First-principles data

lanthanum- and cerium-doped Pca2_1 Hf0.5Zr0.5O2 with the two dopants on 6.25% and 3.12% of the cation sites respectively and 1.56% of the O sites vacant for charge compensation, zero stress, single Zr15Hf14La2CeO63 SQS, single domain, axis 1 ∥ long axis, axis 3 ∥ P (fluorite reference); PBEsol (remark: not checked against measurements); piezoelectric stress coefficient e33 -1.39 C m⁻²; piezoelectric stress coefficient e31 -1.15 C m⁻²; piezoelectric stress coefficient e32 -1.41 C m⁻²; piezoelectric stress coefficient e15 -0.18 C m⁻²; piezoelectric stress coefficient e24 0.71 C m⁻²